We ran PBEsol on HSE06 bands + SOC on ScInAl2N4 in R3m ((0001) plane strained biaxially by +1%) and found that its electron mobility at 300 K (mean over directions) is 133.3 cm²/(V s), its electron mobility at 300 K (in the strained plane, on average) is 147.5 cm²/(V s), its electron mobility at 300 K (normal to the strained plane) is 104.8 cm²/(V s), its hole mobility at 300 K (mean over directions) is 87.72 cm²/(V s), its hole mobility at 300 K (in the strained plane, on average) is 40.13 cm²/(V s) and its hole mobility at 300 K (normal to the strained plane) is 182.9 cm²/(V s). We ran PBEsol on HSE06 bands + SOC on zinc blende SiGe in F-43m ((110) plane strained biaxially by +1%) and found that its electron mobility at 300 K (mean over directions) is 993.1 cm²/(V s), its electron mobility at 300 K (in the strained plane, on average) is 1086 cm²/(V s), its electron mobility at 300 K (normal to the strained plane) is 806.9 cm²/(V s), its hole mobility at 300 K (mean over directions) is 2893 cm²/(V s), its hole mobility at 300 K (in the strained plane, on average) is 1424 cm²/(V s) and its hole mobility at 300 K (normal to the strained plane) is 5831 cm²/(V s). We ran PBEsol on HSE06 bands + SOC on AlBN2 in Cm ((010) plane strained biaxially by -0.5%) and found that its electron mobility at 300 K (mean over directions) is 40.44 cm²/(V s), its electron mobility at 300 K (in the strained plane, on average) is 28.61 cm²/(V s), its electron mobility at 300 K (normal to the strained plane) is 64.09 cm²/(V s), its hole mobility at 300 K (mean over directions) is 12.98 cm²/(V s), its hole mobility at 300 K (in the strained plane, on average) is 2.796 cm²/(V s) and its hole mobility at 300 K (normal to the strained plane) is 33.34 cm²/(V s). When HfRuTe in F-43m is calculated with PBEsol on HSE06 bands + SOC, the electron mobility at 300 K (mean over directions) is 652.1 cm²/(V s) and the hole mobility at 300 K (mean over directions) is 118.9 cm²/(V s).